CuV2O6 in P-1 by r2SCAN+U => ρ$_{calc}$ 3.92 g/cm^3
Cd$_{2}$OTe in I$\bar{4}$2d by LAK => ρ$_{calc}$ 6.10 g/cm^3
TaFe4Ir in F-43m by DFT-r2SCAN => ρ$_{calc}$ 12.80 g/cm^3, formation energy ΔE$_{cp}$ relative to the most competing phases 63 meV atom⁻¹, cohesive energy 5.78 eV atom⁻¹, density of states at the Fermi level 1.06 per eV per atom
RhPSe in P2$_{1}$3 by r2SCAN+rVV10 => ρ$_{calc}$ 7.21 g/cm^3, formation energy ΔE$_{cp}$ relative to the most competing phases 19 meV atom⁻¹, cohesive energy 4.76 eV atom⁻¹ [measured: density 7.26 g/cm³ (pyrite type, 298 K, ordered, X-ray density)]